NbSiC₂ in R3m, #160 was studied in WC (remark: doubtful: it includes the strain energy of another functional's geometry), where its formation energy per atom equals 0.1 eV atom⁻¹.
Within MACE-MPA-0 (machine-learned potential), TiZr2N3 in I4/mmm is found to have a formation energy per atom of -1.7 eV atom⁻¹.